{"compound": "clean GaN (11-20) facet", "system": "neutral O atom on N's site, 1.14 nm² supercell", "method": "r2SCAN+rVV10", "mean length of the O atom's bonds to the host (in the top atomic layer) [Å]": 1.90, "mean length of the O atom's bonds to the host (in the third atomic layer) [Å]": 2.04, "mean length of the O atom's bonds to the host (in the fourth atomic layer) [Å]": 2.03, "mean length of the O atom's bonds to the host (in the fifth atomic layer) [Å]": 2.02}